Simulation summary

| Formula | Space group | Case | Functional | Remark | Overall energy of reaction per atom etched [eV] |
|---|---|---|---|---|---|
| F-terminated α-Al2O3(0001) (10.2 F/nm²) | - | reaction Al* + 3 F* + 2 Hacac(g) → Al vacancy + AlF(acac)2(g) + 2 HF(g) at a top Al atom (originally bonded to 3 F and 3 O), in a rebuilt form of the surface, 1.37 nm² cell | rev-vdW-DF2//r²SCAN+rVV10 | r2SCAN+rVV10 missed its lab check on which materials etch; the starting site has a lower form; the surface has many rebuilt forms, and lower ones may exist | 3.16 |
| amorphous AlF3 | - | reaction Al* + 3 F* + SiBr4(g) → Al vacancy + AlF2Br(g) + SiFBr3(g) at a top Al atom (originally bonded to 5 F), 1.39 nm² cell | RPBE//r²SCAN+rVV10 | r2SCAN+rVV10 missed its lab check on which materials etch; one site of one small amorphous model | 2.16 |
| HfF4(100) with one added HfF4 unit | - | reaction Hf* + 4 F* + C2H6(g) → HfF3(C2H5)(g) + HF(g) at the added Hf atom (originally bonded to 6 F), 1.52 nm² cell | ωB97M-V//r²SCAN+rVV10 | r2SCAN+rVV10 missed its lab check on which materials etch | 4.46 |
| NiCl2(s) | R-3m | etch reaction NiCl2(s) + iPrOH(g) → NiCl(OiPr)(g) + HCl(g) | ωB97M-V//r²SCAN+rVV10 | only r2SCAN+rVV10 has a lab check's verdict | 3.31 |
| ZrF4(-111) in the β phase | - | reaction Zr* + 4 F* + 2 CH4(g) → Zr vacancy + ZrF2(CH3)2(g) + 2 HF(g) at a top Zr atom (originally bonded to 6 F), 1.80 nm² cell | RPBE//r²SCAN+rVV10 | r2SCAN+rVV10 missed its lab check on which materials etch | 5.27 |
| bare wz-ZnO(10-10) | - | reaction Zn* + 2 Hdmae(g) → Zn vacancy holding 2 H + Zn(dmae)2(g) (dmae = 2-dimethylaminoethoxide) at a top Zn atom (originally bonded to 3 O), 1.34 nm² cell | RPBE//r²SCAN+rVV10 | r2SCAN+rVV10 missed its lab check on which materials etch | -0.06 |
| bulk In2O3 | Ia-3 | etch reaction 1/2 In2O3(s) + 3 HCl(g) + 2 PMe3(g) → InCl3(PMe3)2(g) + 1.5 H2O(g) | rev-vdW-DF2//r²SCAN+rVV10 | only r2SCAN+rVV10 has a lab check's verdict | -2.67 |
| (010)-oriented YF3 surface | - | reaction Y* + 3 F* + 3 CH4(g) → Y vacancy + Y(CH3)3(g) + 3 HF(g) at a top Y atom (originally bonded to 8 F), 1.66 nm² cell | HSE06-D3(BJ)//r²SCAN+rVV10 | r2SCAN+rVV10 missed its lab check on which materials etch | 13.94 |
| ZrF4(100) in the β phase | - | reaction Zr* + 4 F* + 4 HBr(g) → Zr vacancy + ZrBr4(g) + 4 HF(g) at a top Zr atom (originally bonded to 6 F), 1.54 nm² cell | r²SCAN+rVV10 | this method missed its lab check on which materials etch | 4.14 |
| five-coordinate site of GaF3(01-12) | - | reaction Ga* + 3 F* + 3 Al(CH3)3(g) → Ga vacancy + Ga(CH3)3(g) + 3 AlF(CH3)2(g) at a top Ga atom (originally bonded to 5 F), 2.01 nm² cell | rev-vdW-DF2//r²SCAN+rVV10 | r2SCAN+rVV10 missed its lab check on which materials etch | 0.27 |
| clean Cu2O(111) | - | reaction Cu* + Htfac(g) → Cu vacancy holding 1 H + Cu(tfac)(g) (tfac = trifluoroacetylacetonate) at a top Cu atom (originally bonded to 1 O), 1.24 nm² cell | HSE06-D3(BJ)//r²SCAN+rVV10 | r2SCAN+rVV10 missed its lab check on which materials etch; its electronic state is in doubt | 2.52 |
| fluorinated β-Ga2O3(010), θ(F) = 11.6 nm⁻² | - | reaction Ga* + 3 F* + 2 HNMe2(g) → Ga vacancy + GaF(NMe2)2(g) + 2 HF(g) at a top Ga atom (originally bonded to 3 F and 2 O), 1.37 nm² cell | rev-vdW-DF2//r²SCAN+rVV10 | r2SCAN+rVV10 missed its lab check on which materials etch; the surface is metastable, as it has a lower form | 4.66 |
| Cl-terminated m-HfO2(-111) (9.2 Cl nm⁻²) | - | reaction Hf* + 4 Cl* + DME(g) → Hf vacancy + HfCl4(DME)(g) (DME = 1,2-dimethoxyethane) at a top Hf atom (originally bonded to 4 O and 3 Cl), 1.31 nm² cell | ωB97M-V//r²SCAN+rVV10 | not checked against measurements; includes the strain of a crowded layer; may include a rearrangement of the surface | 0.28 |
| ScF3(s) | Pm-3m | etch reaction ScF3(s) + 3 HCOOH(g) → Sc(HCOO)3(g) + 3 HF(g) | RPBE//r²SCAN+rVV10 | only r2SCAN+rVV10 has a lab check's verdict | 2.73 |
| LaF3(s) | P-3c1 | etch reaction LaF3(s) + 3 HCOOH(g) → La(HCOO)3(g) + 3 HF(g) | ωB97M-V//r²SCAN+rVV10 | only r2SCAN+rVV10 has a lab check's verdict | 4.41 |
| Cu(111) with a single adatom | - | reaction Cu* + HCl(g) + PF3(g) → CuCl(PF3)(g) + 0.5 H2(g) at the added Cu atom (originally bonded to 3 Cu), 1.37 nm² cell | RPBE//r²SCAN+rVV10 | not checked against measurements | -0.63 |